DFT results

HSE06-D3(BJ)//r2SCAN+rVV10 predicts that the reaction O-AlMe(OiPr)* + N2H4 → O-Al(OiPr)(NHNH2)* + CH4 (co-reactant's ligand exchange; following O-H* + AlMe2(OiPr) → O-AlMe(OiPr)* + CH4; the grafted Al is bonded to one O and one OH of the surface) on α-cristobalite SiO2(101) with 4.9 single silanols per nm² (1.63 nm² cell) (remark: r2SCAN+rVV10 missed its lab check on barriers) has an E_act (adsorbed reactants → TS) of 1.53 eV, a barrier height measured from the separated reactants of 0.57 eV and a reverse barrier height measured from the adsorbed product state of 1.36 eV.